Computed values

With PBEsol, we obtain for Sc2BiSbO8 (No. 71) a calculated band gap of 0.55 eV.
Calculations on CuGa2PSeS (No. 20) with DD-RSH-CAM yield a calculated band gap of 1.79 eV.
With PBEsol, we obtain for Sr2OsRhO6 (No. 148) a calculated band gap of 0.00 eV.
With HSE06, we obtain for Fe5Ag2Pt2Ni (No. 25) a calculated band gap of 0.00 eV.